Calculated properties

At the ωB97X-D3(BJ) level, the reactant complex of the gas-phase protolysis Cu(P(CH3)3)(acac) + HCl → Cu(P(CH3)3)Cl + Hacac (singlet; Hacac: acetylacetone (enol), acac: acetylacetonate) shows a Cu-O bond length (bond that breaks during the reaction) of 1.96 Å, a Cu–O Mayer BO (bond cleaved in the reaction) of 0.65, a H-Cl bond length (bond that breaks during the reaction) of 1.55 Å, a H–Cl Mayer BO (bond cleaved in the reaction) of 0.60, a d(Cu–Cl) for the bond formed by the reaction of 3.96 Å and a copper-chlorine bond order from Mayer analysis for the bond that the reaction forms of 0.00.
According to collision-limit rate theory on PBE0-D3(BJ)//ωB97X-D3(BJ), the gas-phase proton-transfer reaction ScBr₂Cl + HCl → ScBrCl₂ + HBr (remark: the same calculation in ωB97M-V missed its lab check on rates; no saddle was found, and the real rate may be far lower) has a log10 k∞ at 100 °C (upper limit, k∞ in cm³ molecule⁻¹ s⁻¹) of -9.8, a log10 k∞ at 200 °C (upper limit, k∞ in cm³ molecule⁻¹ s⁻¹) of -9.7, a log10 k∞ at 300 °C (upper limit, k∞ in cm³ molecule⁻¹ s⁻¹) of -9.7 and a log10 k∞ at 400 °C (upper limit, k∞ in cm³ molecule⁻¹ s⁻¹) of -9.6.
According to HSE06, a substitutional In dopant next to a substitutional Te dopant in Si (charge 0, spin 1/2, about C3v symmetry, nucleus: Si with 4 Si at 2.35 to 2.36 Å, 5.77 Å from the atom with the most spin, mean of 6 alike) (remark: the cell is far too small for this state; the isotropic part lacks core polarization) has a weakest principal silicon-29 hyperfine coupling of -21.5 MHz, a middle principal silicon-29 HFC value by magnitude of -21.6 MHz and a ²⁹Si principal hyperfine coupling constant of largest magnitude of -22.6 MHz.
According to HISS, a Zn substitutional on Zr in baddeleyite (ZrO₂) (net spin 0 μB at charge 0 and 1 μB at charge -1) (remark: one charge is never the lowest (negative U); one vibration describes it poorly; the host also self-traps holes; such barriers missed their lab check, and real ones can be far lower) has a classical hole capture barrier at charge -1 from the configuration coordinate diagram of 0.32 eV.
At the r²SCAN level, an O atom (bonded to 2 In and 1 Zn; 3.49 Å from the defect) at an O vacancy (charge 0; the missing O was bonded to 2 In and 1 Ga; nearest metals Zn at 1.5 Å, Ga at 1.8 Å, In at 2.2 Å, In at 2.4 Å and In at 3.7 Å) in amorphous indium gallium zinc oxide with an atomic ratio of In:Ga:Zn = 1:2:1 (remark: such values missed their lab check; a learned potential made the glass) shows a ¹⁷O C_Q of -3.90 MHz and an asymmetry parameter η of the electric field gradient tensor of 0.71.
According to r²SCAN, an In atom (bonded to 5 O; 3.49 Å from the defect) at an O vacancy holding two H (charge +2; as one H on metal and a hydroxyl; the missing O was bonded to 3 In; nearest metals In at 2.0 Å, In at 2.3 Å, In at 2.7 Å, Zn at 2.8 Å and In at 3.5 Å) in amorphous In-Zn-O with In:Zn = 5:1 (remark: not checked against measurements; a learned potential made the glass; without the cell's charged background, about 0.2 eV higher per unit of positive charge; with the core hole its sign may differ) has an initial-state indium 1s core-electron binding energy minus its mean value in the film without defects of 0.29 eV and an In 1s binding energy shift in the initial-state approximation, relative to the same atom without the defect of 0.01 eV.
At the PBEsol ΔSCF on r²SCAN+rVV10 geometries level, an O atom (in C5H2F6O2; bonded to H and C; donating an H bond to O) of reacted hexafluoroacetylacetone (enol) (inserted into a surface Ge-Si bond) on Si₀.₅Ge₀.₅(100) slab with one Si-bound OH and one Ge-bound H per dimer, alternating between the two sides of the row (coverage 0.82 per nm²) (remark: not checked against measurements; one random arrangement of the alloy; other products may be lower) shows a ΔEB(O 1s) relative to O bonded to H and C in the free Hhfac molecule of -2.62 eV.
According to r²SCAN + T-matrix and Boltzmann transport, interstitial Fe in C (space group Fd-3m) (charge +2, no free-carrier scattering) (remark: this method missed its lab check on dopants that give free carriers; rough, as it's largely extrapolated to long waves) has a lattice thermal conductivity at room temperature for a defect concentration of 1 × 10²¹ cm⁻³ of 97.0 W/m-K.
According to r²SCAN molecular dynamics, the recoil ejection of F from the surface of amorphous HfO2 with 6.7 OH per nm², then modified (added HF: 0.8 per nm²) (kick along the outward normal to the F atom, which has 1 F-Hf bond to the surface and lies 0.48 Å below the highest atom, 1.19 nm² cell at 0 K, one trajectory after a recoil of 8.904 eV) (remark: the fragment may still share charge with the slab where its flight was stopped; a learned potential made the glass) has a peak retarding force on the recoiling fluorine atom of 2.66 eV/Å, an upward displacement of the F atom at maximum force of 0.63 Å, a polar emission angle as the F comes clear of the surface of 13 deg, a lateral translational energy of F upon detachment from the surface of 0.15 eV, a substrate kinetic energy as the fluorine atom escapes from the surface of 0.38 eV and a max. displacement in the slab as the F gets clear of 0.45 Å.
At the r²SCAN ΔSCF on r²SCAN+rVV10 geometries level, a C atom (in a molecule with no bond to the surface; bonded to 3 H and C) of intact adsorbed (1,5-cyclooctadiene)(ethylcyclopentadienyl)iridium on α-cristobalite SiO₂ (101) with silanol number αOH = 4.9 nm⁻² (single silanols) (coverage 0.61 per nm²) (remark: not checked against measurements) shows a core-level C 1s binding-energy shift (relative to C bonded to 3 H and C in gaseous Ir(EtCp)(cod)) of 0.10 eV, an initial-state part of the C 1s shift (relative to C bonded to 3 H and C in gaseous Ir(EtCp)(cod)) of 0.52 eV and a final-state (screening) part of the C 1s shift (relative to C bonded to 3 H and C in gaseous Ir(EtCp)(cod)) of -0.42 eV.
According to harmonic transition-state theory on optB88-vdW//rev-vdW-DF2, the reaction Ti(CH3)2Cp2* → Ti(cyclo[CCHCHCHCH])(CH3)2(Cp)* + H* on Si-terminated C54-TiSi2(111) precovered with 7.7 CH3 per nm² (1.82 nm² cell) (remark: the same calculation in rev-vdW-DF2 missed its lab check on clean surfaces' barriers; the surface itself rearranges; may be too fast, as any rise to the separated fragments isn't counted) has a log10 kf(200 °C) in s⁻¹ of -16.5, a log10 kf(300 °C) in s⁻¹ of -11.5, a log10 kf(400 °C) in s⁻¹ of -7.9 and a log₁₀ of the reaction probability per gas-surface collision at 300 °C, without blocking by the layer of -22.2.
At the r²SCAN+rVV10 level, the band of the symmetric N-H stretch of weakly hydrogen-bonded NH2 bonded to Hf and Si (one mode per cell) at the reacting site after the step N-H* + HfCl4 → N-HfCl3* + HCl on (0001) face of beta-Si₃N₄ carrying 6.0 NH₂ sites and 6.0 NH sites per nm² (1.5 nm² cell) (remark: the product may have lower forms) shows an average length of the bonds undergoing the stretching vibration of 1.014 Å, a bond-parallel Cartesian force constant k∥ between the two bonded atoms of 40.5 eV/Å² and a hydrogen-bonding distance H···Cl/N of 2.35 Å.